DFT results

[a learned potential, harmonic, on a structure that the potential relaxed and DFT didn't] ordered In0.4Ga0.6 [#107]: lowest Γ-point optical phonon frequency from a machine-learned potential (negative if imaginary) = -35 cm-1, ω_max(Γ) (MLIP, no LO-TO splitting) = 201 cm-1, lowest cell-doubling zone-boundary phonon frequency (MLIP, imaginary modes shown as negative) = -17 cm-1, MLIP minimum phonon frequency ω_min (negative if imaginary, otherwise 0) = -35 cm-1, upper limit of the phonon spectrum predicted by an ML potential = 217 cm-1
[PET-MAD, harmonic (on a structure that the potential relaxed and DFT didn't)] YZrNi2H6 [#38], element: H: lowest Γ-point optical phonon frequency from a machine-learned potential (negative if imaginary) = 113 cm-1, ω_max(Γ) (MLIP, no LO-TO splitting) = 1376 cm-1, lowest cell-doubling zone-boundary phonon frequency (MLIP, imaginary modes shown as negative) = 76 cm-1, MLIP minimum phonon frequency ω_min (negative if imaginary, otherwise 0) = 0 cm-1, upper limit of the phonon spectrum predicted by an ML potential = 1379 cm-1, mean phonon frequency ⟨ω⟩ (MLIP) = 664 cm-1
[PET-OMat, harmonic, on a structure that the potential relaxed and DFT didn't] CaOsH4 [#123], element: H: lowest Γ-point optical phonon frequency from a machine-learned potential (negative if imaginary) = -652 cm-1, ω_max(Γ) (MLIP, no LO-TO splitting) = 2161 cm-1, lowest cell-doubling zone-boundary phonon frequency (MLIP, imaginary modes shown as negative) = -659 cm-1, MLIP minimum phonon frequency ω_min (negative if imaginary, otherwise 0) = -659 cm-1, upper limit of the phonon spectrum predicted by an ML potential = 2505 cm-1
[a learned potential, harmonic, on a structure that the potential relaxed and DFT didn't] Hf2OsGe2 [#127], element: Ge, at: Z: lowest Γ-point optical phonon frequency from a machine-learned potential (negative if imaginary) = -45 cm-1, ω_max(Γ) (MLIP, no LO-TO splitting) = 296 cm-1, lowest cell-doubling zone-boundary phonon frequency (MLIP, imaginary modes shown as negative) = 36 cm-1, MLIP minimum phonon frequency ω_min (negative if imaginary, otherwise 0) = -45 cm-1, upper limit of the phonon spectrum predicted by an ML potential = 307 cm-1, lowest phonon at Z (negative if imaginary) by a learned potential = 52 cm⁻¹
[PET-MAD, harmonic (on a structure that the potential relaxed and DFT didn't)] HgPtO2 [#12]: lowest Γ-point optical phonon frequency from a machine-learned potential (negative if imaginary) = 79 cm-1, ω_max(Γ) (MLIP, no LO-TO splitting) = 603 cm-1, lowest cell-doubling zone-boundary phonon frequency (MLIP, imaginary modes shown as negative) = 27 cm-1, MLIP minimum phonon frequency ω_min (negative if imaginary, otherwise 0) = 0 cm-1, upper limit of the phonon spectrum predicted by an ML potential = 635 cm-1, mean phonon frequency ⟨ω⟩ (MLIP) = 295 cm-1
[a learned potential, harmonic, on a structure that the potential relaxed and DFT didn't] CuAuTe [#63], element: Te: lowest Γ-point optical phonon frequency from a machine-learned potential (negative if imaginary) = 32 cm-1, ω_max(Γ) (MLIP, no LO-TO splitting) = 213 cm-1, lowest cell-doubling zone-boundary phonon frequency (MLIP, imaginary modes shown as negative) = -11 cm-1, MLIP minimum phonon frequency ω_min (negative if imaginary, otherwise 0) = -11 cm-1, upper limit of the phonon spectrum predicted by an ML potential = 223 cm-1
[a learned potential, harmonic, on a structure that the potential relaxed and DFT didn't] LiCuIn2O4 [#164], element: Li: lowest Γ-point optical phonon frequency from a machine-learned potential (negative if imaginary) = 45 cm-1, ω_max(Γ) (MLIP, no LO-TO splitting) = 720 cm-1, lowest cell-doubling zone-boundary phonon frequency (MLIP, imaginary modes shown as negative) = 25 cm-1, MLIP minimum phonon frequency ω_min (negative if imaginary, otherwise 0) = 0 cm-1, upper limit of the phonon spectrum predicted by an ML potential = 754 cm-1, mean phonon frequency ⟨ω⟩ (MLIP) = 315 cm-1
[a learned potential, harmonic, on a structure that the potential relaxed and DFT didn't] Na2Al2B2O7 [#163]: lowest Γ-point optical phonon frequency from a machine-learned potential (negative if imaginary) = -71 cm-1, ω_max(Γ) (MLIP, no LO-TO splitting) = 1299 cm-1, lowest cell-doubling zone-boundary phonon frequency (MLIP, imaginary modes shown as negative) = -75 cm-1, MLIP minimum phonon frequency ω_min (negative if imaginary, otherwise 0) = -75 cm-1, upper limit of the phonon spectrum predicted by an ML potential = 1446 cm-1
[a learned potential, harmonic, on a structure that the potential relaxed and DFT didn't] CAS2 [#150], element: Ca: lowest Γ-point optical phonon frequency from a machine-learned potential (negative if imaginary) = 93 cm-1, ω_max(Γ) (MLIP, no LO-TO splitting) = 1204 cm-1, lowest cell-doubling zone-boundary phonon frequency (MLIP, imaginary modes shown as negative) = 48 cm-1, MLIP minimum phonon frequency ω_min (negative if imaginary, otherwise 0) = 0 cm-1, upper limit of the phonon spectrum predicted by an ML potential = 1297 cm-1, mean phonon frequency ⟨ω⟩ (MLIP) = 507 cm-1
[PET-MAD, harmonic (on a structure that the potential relaxed and DFT didn't)] AgAu5 [P4/mmm]: lowest Γ-point optical phonon frequency from a machine-learned potential (negative if imaginary) = 35 cm-1, ω_max(Γ) (MLIP, no LO-TO splitting) = 143 cm-1, lowest cell-doubling zone-boundary phonon frequency (MLIP, imaginary modes shown as negative) = 17 cm-1, MLIP minimum phonon frequency ω_min (negative if imaginary, otherwise 0) = 0 cm-1, upper limit of the phonon spectrum predicted by an ML potential = 151 cm-1, mean phonon frequency ⟨ω⟩ (MLIP) = 85 cm-1
[a learned potential, harmonic, on a structure that the potential relaxed and DFT didn't] MgGa2Br8 [#12]: lowest Γ-point optical phonon frequency from a machine-learned potential (negative if imaginary) = 36 cm-1, ω_max(Γ) (MLIP, no LO-TO splitting) = 317 cm-1, lowest cell-doubling zone-boundary phonon frequency (MLIP, imaginary modes shown as negative) = 12 cm-1, MLIP minimum phonon frequency ω_min (negative if imaginary, otherwise 0) = 0 cm-1, upper limit of the phonon spectrum predicted by an ML potential = 330 cm-1, mean phonon frequency ⟨ω⟩ (MLIP) = 134 cm-1
[a learned potential, harmonic, on a structure that the potential relaxed and DFT didn't] PbBi3F2 [P-3m1]: lowest Γ-point optical phonon frequency from a machine-learned potential (negative if imaginary) = 13 cm-1, ω_max(Γ) (MLIP, no LO-TO splitting) = 339 cm-1, lowest cell-doubling zone-boundary phonon frequency (MLIP, imaginary modes shown as negative) = 7 cm-1, MLIP minimum phonon frequency ω_min (negative if imaginary, otherwise 0) = 0 cm-1, upper limit of the phonon spectrum predicted by an ML potential = 377 cm-1, mean phonon frequency ⟨ω⟩ (MLIP) = 110 cm-1
[a learned potential, harmonic, on a structure that the potential relaxed and DFT didn't] Hf3Pt3Sb4 [#220], element: Sb: lowest Γ-point optical phonon frequency from a machine-learned potential (negative if imaginary) = 72 cm-1, ω_max(Γ) (MLIP, no LO-TO splitting) = 228 cm-1, lowest cell-doubling zone-boundary phonon frequency (MLIP, imaginary modes shown as negative) = 49 cm-1, MLIP minimum phonon frequency ω_min (negative if imaginary, otherwise 0) = 0 cm-1, upper limit of the phonon spectrum predicted by an ML potential = 228 cm-1, mean phonon frequency ⟨ω⟩ (MLIP) = 128 cm-1
[a learned potential, harmonic, on a structure that the potential relaxed and DFT didn't] BaSrHf2O6 [#63]: lowest Γ-point optical phonon frequency from a machine-learned potential (negative if imaginary) = 41 cm-1, ω_max(Γ) (MLIP, no LO-TO splitting) = 832 cm-1, lowest cell-doubling zone-boundary phonon frequency (MLIP, imaginary modes shown as negative) = 57 cm-1, MLIP minimum phonon frequency ω_min (negative if imaginary, otherwise 0) = 0 cm-1, upper limit of the phonon spectrum predicted by an ML potential = 832 cm-1, mean phonon frequency ⟨ω⟩ (MLIP) = 294 cm-1
[a learned potential, harmonic, on a structure that the potential relaxed and DFT didn't] NaBa3SbO6 [#167], element: Sb: lowest Γ-point optical phonon frequency from a machine-learned potential (negative if imaginary) = 84 cm-1, ω_max(Γ) (MLIP, no LO-TO splitting) = 623 cm-1, lowest cell-doubling zone-boundary phonon frequency (MLIP, imaginary modes shown as negative) = 62 cm-1, MLIP minimum phonon frequency ω_min (negative if imaginary, otherwise 0) = 0 cm-1, upper limit of the phonon spectrum predicted by an ML potential = 635 cm-1, mean phonon frequency ⟨ω⟩ (MLIP) = 278 cm-1
[PET-OMAD, harmonic (on a structure that the potential relaxed and DFT didn't)] Ca2AuAs [#225]: lowest Γ-point optical phonon frequency from a machine-learned potential (negative if imaginary) = 69 cm-1, ω_max(Γ) (MLIP, no LO-TO splitting) = 193 cm-1, lowest cell-doubling zone-boundary phonon frequency (MLIP, imaginary modes shown as negative) = 38 cm-1, MLIP minimum phonon frequency ω_min (negative if imaginary, otherwise 0) = 0 cm-1, upper limit of the phonon spectrum predicted by an ML potential = 234 cm-1, mean phonon frequency ⟨ω⟩ (MLIP) = 120 cm-1